Relaxed structures from a DFT study of Si on Hf's site near the interface of orthorhombic Hf0.5Zr0.5O2(100) on amorphous SiO2

They can include metastable forms and reference structures, such as a clean host or a free molecule. Learned potentials proposed many of the starting structures, and made any amorphous part.

A periodic cell (Hf49O348Si75Zr50, charge -1, net moment 1 μB), relaxed in HSE06:
522
Lattice="11.3553 11.343 0 -11.2586 11.343 0 0 0 25.8547" pbc="T T T"
O -1.612 7.965 0.016
O -0.094 10.238 0.041
O -1.562 19.323 0.028
O -0.049 21.582 0.068
O 2.888 5.992 0.15
O -6.343 7.635 0.242
O 4.953 7.646 0.242
O -4.51 12.4 0.167
O 6.797 12.395 0.19
O 2.937 17.336 0.165
O 0.36 6.771 0.314
O -4.031 8.836 0.255
O 7.272 8.844 0.259
O -1.938 13.217 0.266
O 9.366 13.221 0.294
O 0.405 18.124 0.321
O -8.849 10.915 0.385
O 2.459 10.917 0.382
O -6.342 15.482 0.383
O 4.949 15.469 0.416
Zr -2.143 15.461 0.942
Zr -2.182 4.11 0.969
Hf 1.108 4.973 0.982
Zr -8.849 13.163 0.974
Zr 2.461 13.17 0.964
Hf 1.144 16.315 0.963
Hf -7.741 9.289 1.072
Hf 3.563 9.292 1.079
Zr -0.006 8.58 1.198
Zr 0.039 19.925 1.226
Zr 4.648 5.83 1.3
Zr -4.47 10.683 1.282
Zr 6.839 10.678 1.302
Hf -5.346 14.123 1.346
Zr 4.697 17.172 1.315
Hf -3.078 7.381 1.402
Hf -0.792 11.934 1.428
Hf 5.961 14.117 1.377
Hf -3.029 18.736 1.406
Hf 10.511 11.935 1.456
O -2.512 10.739 1.736
O 8.794 10.745 1.761
O -7.017 12.963 1.792
O 4.287 12.953 1.793
O -0.347 15.05 1.834
O -0.386 3.698 1.857
O -4.713 6.188 1.874
O 1.863 8.447 1.889
O -4.668 17.55 1.857
O 1.915 19.803 1.895
O -5.986 10.081 2.407
O 5.318 10.082 2.417
O 0.982 12.424 2.45
O -3.574 14.663 2.39
O 7.737 14.658 2.442
O 0.932 1.079 2.472
O 2.02 3.387 2.463
O 2.058 14.743 2.45
O -2.419 5.598 2.591
O 3.179 5.574 2.636
O -1.398 7.916 2.555
O -2.369 16.951 2.58
O -1.359 19.27 2.574
O -7.154 7.907 2.663
O 4.155 7.907 2.672
O -0.276 10.22 2.678
O -4.785 12.36 2.733
O 3.248 16.919 2.667
O -0.23 21.567 2.708
O 6.519 12.36 2.759
O 0.701 6.141 2.93
O 0.752 17.504 2.931
O -3.82 8.68 2.951
O 7.486 8.697 2.956
O -8.286 10.75 3.04
O 3.019 10.734 3.027
O -5.975 15.407 2.973
O 5.338 15.381 3.008
O -1.511 1.623 3.117
O -1.459 12.972 3.084
Zr 0.262 2.837 3.638
Zr 2.427 7.316 3.626
Zr 4.641 11.848 3.63
Zr -6.657 11.853 3.624
Zr 0.297 14.19 3.616
Zr -4.2 16.465 3.64
Zr 2.47 18.665 3.631
Zr -4.25 5.105 3.662
Zr -2.038 9.675 3.712
Zr 9.268 9.686 3.747
Hf 3.431 4.082 4.019
Hf -1.002 6.287 4.02
Hf -5.66 8.582 3.965
Hf 5.654 8.589 3.977
Hf -10.044 10.874 4.001
Hf 1.259 10.873 3.974
Hf 7.999 13.147 4.037
Hf -3.304 13.152 3.997
Hf 3.472 15.413 4.034
Hf -0.955 17.643 4.026
O -0.95 4.239 4.529
O -5.475 6.528 4.469
O 5.84 6.538 4.47
O 1.268 8.789 4.497
O -3.19 11.095 4.499
O 8.108 11.1 4.537
O -7.715 13.342 4.486
O 3.555 13.325 4.476
O -0.897 15.595 4.506
O 1.306 20.133 4.511
O 0.535 1.278 5.044
O -1.732 8.08 5.046
O -6.229 10.341 5.029
O 5.063 10.344 5.034
O 0.558 12.614 5.015
O -3.949 14.892 4.976
O 2.763 5.811 5.11
O 7.349 14.894 5.064
O 2.796 17.153 5.125
O -1.677 19.437 5.067
O 1.702 3.539 5.241
O -2.828 5.81 5.219
O -0.575 10.357 5.245
O 1.731 14.879 5.246
O -2.792 17.176 5.211
O -7.352 8.081 5.269
O 3.962 8.077 5.277
O -5.043 12.632 5.331
O -0.53 21.72 5.286
O 6.251 12.627 5.356
O 0.2 6.53 5.704
O -4.337 8.808 5.65
O 6.98 8.829 5.663
O -8.808 11.095 5.72
O 2.464 11.09 5.715
O -2.084 13.364 5.73
O -6.549 15.625 5.702
O 4.74 15.606 5.71
O 0.235 17.871 5.721
O 9.238 13.37 5.754
Zr -2.195 4.073 6.309
Zr 4.597 6.352 6.306
Zr 0.088 8.615 6.262
Zr -4.44 10.874 6.258
Zr 6.86 10.876 6.305
Zr -8.911 13.135 6.309
Zr 2.339 13.13 6.302
Zr -2.177 15.441 6.293
Zr 4.615 17.687 6.286
Zr 0.128 19.971 6.288
Hf -3.189 7.415 6.583
Hf -7.637 9.698 6.643
Hf 3.644 9.679 6.618
Hf -0.905 11.948 6.556
Hf 10.429 11.979 6.626
Hf -5.389 14.247 6.638
Hf -3.143 18.763 6.622
Hf 1.375 5.132 6.657
Hf 5.9 14.218 6.673
Hf 1.394 16.467 6.671
O -4.885 6.234 7.102
O 1.922 8.559 7.126
O -2.606 10.759 7.109
O -4.842 17.638 7.141
O 1.979 19.921 7.136
O -0.36 3.998 7.175
O 8.687 10.861 7.184
O -7.059 13.054 7.203
O 4.167 13.105 7.192
O -0.34 15.297 7.185
O 0.844 1.145 7.605
O -1.41 7.949 7.628
O 5.389 10.245 7.649
O 0.808 12.501 7.601
O -3.713 14.943 7.551
O 3.147 5.676 7.688
O -5.865 10.274 7.662
O 7.672 14.777 7.72
O 3.189 17.003 7.685
O -1.361 19.319 7.655
O -2.538 5.69 7.836
O -0.26 10.205 7.804
O -2.466 17.054 7.839
O -0.209 21.577 7.836
O 1.991 3.402 7.922
O -7.031 7.992 7.865
O 4.256 8.001 7.882
O -4.534 12.513 7.962
O 6.558 12.509 7.993
O 2.003 14.742 7.96
O 0.756 6.282 8.33
O -3.781 8.547 8.304
O 7.524 8.617 8.314
O 0.806 17.619 8.336
O -1.531 1.775 8.419
O -8.218 10.832 8.38
O 3.038 10.854 8.359
O -1.64 12.979 8.377
O -6.036 15.273 8.435
O 5.29 15.314 8.417
Zr -2.067 9.699 8.848
Zr -4.369 5.225 8.909
Zr 2.496 7.443 8.889
Zr 9.239 9.75 8.891
Zr 2.545 18.781 8.881
Zr 0.186 2.889 8.955
Zr -6.453 12.04 9.023
Zr 4.786 11.975 8.967
Si -3.195 12.807 9.005
Zr 0.19 14.253 8.979
Zr -4.295 16.465 8.966
Hf 1.194 10.848 9.149
Hf -1.093 6.409 9.177
Hf -10.06 10.844 9.158
Hf -1.061 17.766 9.2
Hf -5.592 8.714 9.283
Hf 5.717 8.678 9.296
Hf 3.465 15.384 9.349
Hf 3.416 4.047 9.357
Hf 7.98 13.275 9.359
O 1.209 8.802 9.649
O -5.602 6.614 9.676
O 5.698 6.584 9.685
O 1.281 20.134 9.658
O -0.999 4.365 9.822
O -3.107 11.323 9.787
O -0.948 15.69 9.834
O -7.812 13.307 9.924
O 8.311 11.292 9.975
O 3.578 13.316 9.979
O 0.618 1.228 10.117
O 0.627 12.577 10.128
O -1.694 8.158 10.211
O -6.16 10.452 10.236
O 5.171 10.459 10.234
O 2.788 17.174 10.248
O -1.648 19.522 10.24
O 2.708 5.852 10.252
O -0.643 10.41 10.344
O -2.896 5.989 10.395
O 7.349 15.06 10.411
O -2.807 17.336 10.383
O -0.531 21.735 10.367
O -7.413 8.201 10.539
O 1.577 3.563 10.624
O 3.887 8.2 10.554
O 6.242 12.798 10.638
O 1.648 14.893 10.617
O -5.29 12.786 10.686
O -4.115 15.244 10.657
O -4.272 8.987 10.906
O 7.032 8.961 10.936
O 0.008 6.576 11.004
O 4.707 15.65 11.048
O 0.087 17.931 11.001
O -2.147 2.232 11.143
O -9.026 10.879 11.132
O 2.267 10.875 11.117
O -6.714 15.635 11.088
Zr 4.46 6.395 11.445
Zr 0.111 8.696 11.431
O -2.021 13.591 11.405
Zr 4.507 17.757 11.436
Zr 0.181 20.027 11.445
Zr -2.268 4.3 11.494
Zr -9.077 12.927 11.515
Zr 2.231 12.915 11.516
Zr -2.279 15.559 11.524
Zr -4.613 11.046 11.66
Zr 6.747 10.959 11.682
Hf -1.21 11.822 11.707
Hf 10.043 11.776 11.663
Hf -3.082 7.6 11.818
Hf -3.011 18.888 11.835
Hf 1.229 5.291 11.853
Hf 1.274 16.633 11.868
O -4.921 6.411 12.143
Hf -5.36 14.409 12.108
Hf 5.96 14.403 12.112
O 6.373 6.418 12.159
O 1.791 8.274 12.285
Hf -7.943 9.521 12.298
Hf 3.349 9.498 12.308
O 1.871 19.619 12.294
O -2.834 11.054 12.445
O -0.452 4.015 12.518
O -0.353 15.394 12.534
O 0.274 1.507 12.611
O 8.456 11.153 12.587
O 0.398 12.851 12.661
O 2.987 5.864 12.84
O 3.064 17.195 12.827
O -1.42 8.223 12.868
O -1.355 19.533 12.889
O -0.305 21.694 12.945
O -2.527 5.842 12.981
O -0.322 10.362 12.96
O -7.75 12.429 12.95
O 3.531 12.407 12.96
O -2.51 17.156 13.001
O -6.155 10.448 13.07
O 5.145 10.433 13.071
O 6.144 12.635 13.148
O -6.683 7.778 13.165
O 4.611 7.785 13.172
O -5.111 12.629 13.188
O 7.51 15.188 13.221
O 1.885 3.314 13.277
O 1.97 14.687 13.273
O -3.836 15.155 13.34
Si 0.277 2.897 13.411
Si 0.358 14.267 13.419
O -4.017 8.319 13.516
O 7.288 8.336 13.507
Si -5.198 7.273 13.555
Si 6.105 7.29 13.564
O -6.723 14.819 13.62
O 4.612 14.81 13.59
O 0.779 5.887 13.77
Si -6.447 11.909 13.782
Si 4.838 11.888 13.774
O 0.868 17.257 13.784
Si -0.978 9.308 14.013
Si -0.922 20.636 14.02
Si -3.492 5.194 14.132
O -8.595 9.909 14.16
O 2.696 9.886 14.17
Si -3.472 16.522 14.171
Si 2.251 6.16 14.325
Si 2.346 17.519 14.319
Si 3.159 3.552 14.394
Si 3.235 14.908 14.383
O -4.818 6.059 14.601
O -4.778 17.436 14.627
O 0.288 8.751 14.832
O 0.364 20.106 14.825
O -0.282 2.698 14.865
O -0.189 14.073 14.877
O -2.116 9.62 15.123
O 9.208 9.603 15.139
O 2.855 4.926 15.184
O 2.511 7.476 15.2
Si 1.86 8.964 15.178
O 2.971 16.288 15.174
O 2.606 18.838 15.189
Si 1.936 20.319 15.168
O -6.515 12.047 15.411
O 4.792 12.036 15.403
O -2.62 5.018 15.48
O -8.407 13.739 15.494
O 2.918 13.749 15.476
O -2.588 16.385 15.52
O -10.898 11.663 15.99
O 0.398 11.666 15.984
Si -0.252 1.789 16.196
Si -0.188 13.148 16.193
Si -7.166 13.203 16.372
Si 4.145 13.197 16.362
O -1.798 7.376 16.457
O 5.114 14.502 16.54
O -1.719 18.72 16.502
Si -2.103 8.965 16.618
O 9.554 12.937 16.608
O -1.745 12.972 16.582
O -6.202 14.511 16.564
Si -2.028 20.307 16.641
Si -1.91 5.79 16.723
O -9.504 9.589 16.688
O 1.772 9.586 16.695
Si -1.854 17.134 16.753
O -0.517 5.034 17.06
Si 0.531 10.521 17.145
O -0.461 16.368 17.074
Si 0.612 21.861 17.149
O 0.533 2.657 17.309
O 0.598 13.995 17.323
O 7.542 14.423 17.343
O -3.526 9.159 17.424
O 7.806 9.168 17.444
O -0.871 9.709 17.384
O -3.767 14.412 17.366
O -0.791 21.055 17.395
Si -5.226 14.927 17.778
Si 6.08 14.929 17.759
O -7.595 12.759 17.88
O 3.713 12.759 17.869
Si -2.545 13.517 17.866
Si 8.748 13.522 17.873
Si -0.23 3.83 18.119
O -2.693 5.583 18.105
Si -0.174 15.165 18.131
O -2.624 16.923 18.144
O -5.164 16.502 18.177
O 6.129 16.504 18.156
O -10.431 11.339 18.514
O 0.816 11.354 18.508
O -1.573 3.111 18.71
O -3.113 12.254 18.679
O 8.142 12.293 18.709
O -1.515 14.44 18.718
Si -4.231 8.92 18.892
Si 7.087 8.924 18.904
Si -3.984 5.815 19.006
Si -3.925 17.16 19.029
O -5.71 14.091 19.073
O 5.595 14.096 19.053
O -5.842 9.062 19.189
O 5.472 9.064 19.191
O 0.662 4.334 19.337
O -4.002 7.386 19.295
O 7.314 7.39 19.308
Si -7.022 13.194 19.349
Si 4.287 13.198 19.339
O 0.713 15.675 19.353
O 1.297 6.889 19.691
O 1.338 18.237 19.698
O -3.514 9.953 19.906
O 7.791 9.966 19.921
O 0.593 9.364 20.032
Si 0.319 10.935 19.987
Si -2.797 11.391 19.998
Si 8.511 11.404 20
Si 0.378 22.284 19.981
O 10.081 11.223 20.1
O -6.58 11.871 20.138
O 4.737 11.88 20.13
O 0.625 20.709 20.061
O -1.233 11.198 20.183
O -3.853 5.065 20.422
Si 1.166 5.429 20.377
O -8.212 8.713 20.423
O 3.1 8.703 20.431
O -7.97 14.001 20.405
O 3.336 14.006 20.389
O -3.803 16.416 20.45
Si 1.218 16.776 20.384
Si 1.561 8.224 20.569
Si -6.608 8.792 20.616
Si 4.704 8.793 20.616
Si 1.608 19.571 20.576
O 2.628 5.084 20.932
O 2.687 16.435 20.927
O 1.066 11.75 21.145
O -10.272 11.759 21.162
O 5.128 15.682 21.244
O -3.298 12.233 21.255
O 8.068 12.22 21.295
O -6.186 15.696 21.251
O -6.1 7.448 21.364
O 5.221 7.454 21.367
Si 3.611 15.238 21.441
Si 3.559 3.894 21.451
O 0.187 5.524 21.666
O -6.239 9.94 21.701
O 5.068 9.947 21.697
Si -6.582 11.506 21.719
Si 4.739 11.514 21.711
Si -4.68 15.959 21.722
Si 6.636 15.954 21.704
O 0.246 16.869 21.679
O 1.043 7.949 22.084
O 1.116 19.29 22.097
O -4.036 14.597 22.278
O 7.293 14.599 22.262
O -8.002 11.75 22.388
O 3.324 11.776 22.385
Si -4.028 13.001 22.433
Si 7.302 13.005 22.441
O -5.523 12.405 22.54
O 5.807 12.407 22.526
Si -9.573 11.975 22.587
Si 1.749 11.979 22.575
O -4.792 5.768 22.836
Si 0.454 6.625 22.832
Si 0.513 17.973 22.842
Si -5.827 7.016 22.903
Si 5.479 7.025 22.909
O -4.752 17.113 22.856
O 3.342 3.653 23.042
O 3.39 14.996 23.031
O 1.381 2.107 23.18
O 1.428 13.45 23.166
O -0.899 6.749 23.695
O 4.101 6.686 23.659
O -10.077 10.899 23.698
O 1.252 10.898 23.683
O 4.158 18.009 23.665
O -0.843 18.12 23.697
O 1.63 6.233 23.846
O -5.125 8.212 23.76
O 6.18 8.223 23.766
O -3.178 12.719 23.783
O 8.129 12.741 23.808
O 1.683 17.57 23.861
Si 2.536 14.177 24.145
Si 2.491 2.832 24.157
Si 2.839 6.946 24.672
Si 2.898 18.28 24.679
O -7.959 13.066 24.987
O 3.344 13.07 24.977
O 2.678 8.47 25.175
O 2.744 19.807 25.174
Si -1.102 6.425 25.288
Si -5.415 8.664 25.266
Si 5.886 8.676 25.271
Si -10.162 11.08 25.286
Si 1.156 11.079 25.27
Si -3.32 13.235 25.283
Si 7.982 13.238 25.312
Si -1.054 17.788 25.286
O 1.866 3.563 25.518
O 1.909 14.912 25.502
O -0.565 16.146 25.533
O -0.611 4.788 25.555
O -6.083 10.09 25.648
O -3.803 14.738 25.625
O 5.218 10.098 25.658
O 7.495 14.738 25.669
O 0.59 1.2 25.803
O -2.652 5.878 25.834
O 0.645 12.543 25.784
O -2.605 17.239 25.825
